crystal	symmetry	case	method	remark	result	observed
Al₄Ga₂N₅As	P3m1, trigonal	-	PBEsol	-	electronic density of states near the Fermi level (within about 0.4 eV) 0.179 states/eV per atom	-
Zr4S2Se5Te	P3m1	+1.5% biaxial strain in the (0001) plane, other dimensions held	r2SCAN+D3(BJ)	doubtful	electronic density of states near the Fermi level (within about 0.4 eV) 0.213 states/eV per atom	-
AuCu3-type Pb₃U	-	-	mBEEF	-	electronic density of states near the Fermi level (within about 0.4 eV) 1.865 states/eV per atom; maximum site-projected spin moment 2.781 Bohr magnetons	ordered moment = 1.7 μB (AuCu3 type, for U, neutron diffraction or Mössbauer)
TiGe₃S₄Se₄	P3m1, trigonal	at 1 GPa	BEEF-vdW	-	electronic density of states near the Fermi level (within about 0.4 eV) 0.257 states/eV per atom	-